First-principles data

r2SCAN+rVV10 on r2SCAN geometries predicts that one impact of a neutral 25 eV Ne atom on adsorbate-free buckled-dimer Si(100)-p(2×2) surface (impacting along the normal, in-plane distances 1.79 Å from the uppermost Si and 0.84 Å from an Si 1.4 Å below the top, at 0 K) (remark: not checked against measurements; one trajectory, not a mean; too near zero to tell its sign) has a net impact-induced energy change after slab relaxation, counting departed species at rest and taking the unimpacted slab plus free projectile as zero of 0.18 eV.